Task: estimate the r²SCAN result for the Ga3As2Sb (110) surface (Cmc21, orthorhombic) (8.1 Å film).
Answer: electron affinity (EA) 3.73 eV

Q: What does r²SCAN give for the (001) surface of YAlO3 (Pnma) (10.3 Å film)?
A: The electron affinity (EA) is 2.14 eV.

Q: What does PBEsol give for a (110) thin film of Yb2Si2O7 (about 11 Å thick) (remark: 4f levels left out)?
A: The electron affinity (EA) is 2.58 eV.

Task: estimate the HSE03 result for the Pb4SSe2Te (11-20) surface (R3m, rhombohedral) (10.8 Å film).
Answer: electron affinity (EA) 3.76 eV

Q: What does PBEsol give for the Hg2CdSeTe2 (010) surface (Cmc21, orthorhombic) (3.9 Å film)?
A: The electron affinity (EA) is 4.02 eV.

Task: estimate the SCAN result for the (111) surface of Mg2C (Fm-3m) (15.7 Å film).
Answer: electron affinity (EA) 2.02 eV

Q: What does r²SCAN give for the (11-20) face of CsLuTe2 (cesium lutetium telluride) (R-3m, rhombohedral) (8.8 Å film)?
A: The electron affinity (EA) is 2.29 eV.

Task: estimate the rVV10 result for an ultrathin sheet of Mn2GeBr6 (C2/m, monoclinic) (1 layer).
Answer: electron affinity (EA) 4.54 eV

Task: estimate the MS1 result for the AlGaNSb (010) surface (Cc, monoclinic) (11.2 Å film).
Answer: electron affinity (EA) 3.78 eV

Q: What does HSE06 give for silver on the lead site (Ag_Pb) in a sheet of PbI2 (lead iodide) (1 in 12) (remark: doubtful: the run may have ended in a false, metastable or unconverged electronic or spin state)?
A: The electron affinity (EA) is 6.15 eV.

Q: What does HSE06@PBE give for the Al2Ge2O7 (001) surface (C2/c, monoclinic) (13.7 Å film)?
A: The electron affinity (EA) is 3.80 eV.

Q: What does HISS give for the hexagonal perovskite CoRbCl3 (11-20) surface (10.4 Å film) (remark: doubtful: this k-mesh is coarse for a metal)?
A: The electron affinity (EA) is 3.04 eV.

Task: estimate the HSE06 result for the CdK2GeO4 (100) surface (I-4, tetragonal) (8.8 Å film).
Answer: electron affinity (EA) 2.91 eV

Q: What does optB86b-vdW give for the (001) face of YAgS2 (yttrium silver sulfide) (P-421m, tetragonal) (8.2 Å film)?
A: The electron affinity (EA) is 3.69 eV.

Task: estimate the r²SCAN+D3(BJ) result for the Hg2Cd3S4Te (100) surface (Imm2, orthorhombic) (8.5 Å film).
Answer: electron affinity (EA) 4.45 eV

Q: What does HSE06+D3(BJ) give for a sheet of HfZrS2Se2 (C2/m) (3 layers)?
A: The electron affinity (EA) is 5.05 eV.

Task: estimate the PBEsol result for the Ag2GeS2Te (100) surface (Imm2, orthorhombic) (4.1 Å film).
Answer: electron affinity (EA) 4.03 eV

Q: What does HISS give for the (010) face of Sc2Se3 (scandium selenide) (Fddd, orthorhombic) (5.4 Å film)?
A: The electron affinity (EA) is 3.66 eV.

Task: estimate the optPBE-vdW result for arsenic on the oxygen site (As_O) (1-fold site) in a sheet of ZrW2O8 (zirconium tungsten oxide) (1 in 24) (remark: doubtful).
Answer: electron affinity (EA) 6.47 eV

Q: What does r²SCAN give for the HgC4N2H4Br2 (100) surface (C2/m, monoclinic) (11.9 Å film)?
A: The electron affinity (EA) is 3.84 eV.

Q: What does PBEsol give for the PbFCl-type BaFI (100) surface (6.9 Å film)?
A: The electron affinity (EA) is 1.57 eV.

Q: What does HISS give for the (001) face of BaTiO3 (barium titanium oxide) (C2/c, monoclinic) (8.9 Å film)?
A: The electron affinity (EA) is 1.25 eV.
Experimentally, BaTiO3 (phase not stated) has an electron affinity of 3.82 eV (conduction band minimum relative to vacuum).

Task: estimate the LDA result for an ultrathin sheet of PtSSe (R-3m, rhombohedral) (4 layers).
Answer: electron affinity (EA) 5.39 eV

Task: estimate the r²SCAN result for the SnGeSi (010) surface (Imma, orthorhombic) (6.3 Å film, hydrogen-capped).
Answer: electron affinity (EA) 3.65 eV

Q: What does mTASK give for the (100) face of KBiO2 (potassium bismuth oxide) (C2/c, monoclinic) (15.9 Å film)?
A: The electron affinity (EA) is 1.58 eV.

Task: estimate the r²SCAN+rVV10 result for the (001) surface of Sr2CrN3 (P-1) (6.0 Å film).
Answer: electron affinity (EA) 1.76 eV

Q: What does LDA give for an ultrathin sheet of ordered GaSe0.75S0.25 (C2/m, monoclinic) (3 layers) (remark: doubtful)?
A: The electron affinity (EA) is 4.16 eV.

Task: estimate the HSE06 result for the (10-10) face of Ga2AlAs3 (gallium aluminum arsenide) (P31m, trigonal) (18.0 Å film).
Answer: electron affinity (EA) 3.68 eV

Q: What does HSEsol give for a (010) thin film of BeZnS2 (beryllium zinc sulfide) (about 7 Å thick ({110} on the underlying cubic axes))?
A: The electron affinity (EA) is 2.96 eV.

Task: estimate the r²SCAN result for the (001) face of Rh2WO6 (rhodium tungsten oxide) (P42/mnm, tetragonal) (18.0 Å film).
Answer: electron affinity (EA) 4.23 eV

Task: estimate the r²SCAN+rVV10 result for the half-Heusler CdNaAs (110) surface (13.8 Å film).
Answer: electron affinity (EA) 3.34 eV

Q: What does HSE06 give for the (100) surface of Cs2SbOF5 (I4mm) (6.3 Å film)?
A: The electron affinity (EA) is 1.81 eV.